Calculated properties

Crystal, Symmetry, Case, Method, Electronic DOS in a window of about ±0.2 eV centered on the Fermi energy [states/eV per atom]
HfRh2Al5 (100) surface, "I4/mmm, #139", 4.1 Å thick, HSE06, 0.621